Calculated properties

At the HSE06 level, CaNiGe [P4/nmm] shows a heat of formation of -0.52 eV/atom.

According to PBEsol, KVCl6 [R-3] (remark: doubtful) has a static relative permittivity of 19.0.

According to r²SCAN, K<sub>4</sub>IBrCl<sub>2</sub>F<sub>4</sub> [Amm2] has a longest Cl–neighbour distance in the first coordination sphere of 2.642 angstrom.

According to r²SCAN, HgTl<sub>2</sub>PbCl<sub>4</sub> [C2/m] has a shortest center-to-vertex distance in the Cl coordination polyhedron of 2.881 angstrom and a longest Cl–neighbour distance in the first coordination sphere of 3.265 angstrom.

According to PET-OMat-S+D3(BJ) (machine-learned potential), Sr6Sb2AsBr3 [C2/m] has a mean atomic volume of 34.6 Å^3/atom.

According to SevenNet-0+D3(BJ) (machine-learned potential), LuZr<sub>2</sub>NbO<sub>8</sub> [I-4] has a lowest optical phonon frequency at Γ (imaginary shown as negative) of 98.07 cm-1.

According to WC, CdIn2Se4 [I422] has a heat of formation of -0.32 eV/atom.

According to HSE06, Pd<sub>2</sub>ZnAl [P4/mmm] (at the lattice parameters of Pd<sub>2</sub>AuAl) has a computed band-gap energy of 0.00 eV.

At the HSE12s level, SrIn<sub>2</sub>Se<sub>4</sub> [I422] (at the lattice parameters of CaIn<sub>2</sub>Se<sub>4</sub>) shows a computed band-gap energy of 2.64 eV.

At the rVV10 level, BiSbS<sub>3</sub> [Pmn2<sub>1</sub>] (remark: without LO-TO splitting) shows a maximum zone-center phonon frequency (no LO-TO splitting) of 296 cm-1.

At the BEEF-vdW level, Mo<sub>2</sub>Ru<sub>4</sub>CuAl [R-3m] shows an electronic density of states near the Fermi level (within about 0.2 eV) of 0.297 states/eV per atom.

According to PET-MAD-S 1.6 (machine-learned potential), KAcTe<sub>2</sub> [P6<sub>3</sub>/mmc] has a mean atomic volume of 41.1 Å^3/atom.